With ωB97M-V//r2SCAN+rVV10, we obtain for bare m-HfO2(-111) with adsorbed BH3 (associative (non-dissociative) adsorption at 0.76 nm⁻²) (remark: not checked against measurements; counts from the monomer, though the vapour can be largely dimers) an adsorption energy (negative if bound) of -2.24 eV. With ωB97M-V//r2SCAN+rVV10, we obtain for SiMe3(NHSiMe3) adsorbed on bare α-Al2O3(0001) (associative (non-dissociative) adsorption at 0.73 nm⁻²) (remark: not checked against measurements) an adsorption energy (negative if bound) of -2.01 eV. Calculations on SiH2(NHtBu)2 adsorbed on dried amorphous SiO2, with strained, exposed Si and 1.4 free OH per nm² (associative (non-dissociative) adsorption at 0.69 nm⁻²) with r2SCAN+rVV10 (remark: this method missed its lab check; one small patch, and a learned potential made the glass; the surface is metastable, as it has a lower form) yield an adsorption energy (negative if bound) of -1.94 eV. Calculations on GaMe3 adsorbed on Si(111), with one CH3 on each top Si atom (associative (non-dissociative) adsorption at 0.87 nm⁻²) with rev-vdW-DF2//r2SCAN+rVV10 (remark: not checked against measurements) yield an adsorption energy (negative if bound) of -0.38 eV. With RPA+rSE@PBEsol//r2SCAN+rVV10, we obtain for clean anatase TiO2(101) with adsorbed Mo(CO)6 (associative (non-dissociative) adsorption at 0.86 nm⁻²) (remark: not checked against measurements) an adsorption energy (negative if bound) of -0.94 eV. Calculations on Ru(acac)3 adsorbed on amorphous Si3N4 with 4.3 NH2 and 4.3 NH per nm² (coverage 0.43 per nm², intact) with HSE06-D3//r2SCAN+rVV10 (remark: not checked against measurements; one small patch, and a learned potential made the glass; the surface is metastable, as it has a lower form) yield an adsorption energy (negative if bound) of -1.26 eV.